Computed values

| Compound | System | Functional | Remark | Energy relative to AbbA BccB stacking [meV per unit cell] | Interlayer spacing between the facing atomic planes [Å] | Electrostatic potential step (vacuum above minus below) [mV] |
|---|---|---|---|---|---|---|
| a bilayer of GaSe-type GaInS2 (S-Ga-In-S from the bottom) on GaSe midway between AbbA BccB and AbbA CaaC stacking | sites lettered from the bottom, anions in capitals, strained to a common lattice | r²SCAN+rVV10 | not checked against measurements | 15.44 | 3.342 | -388.1 |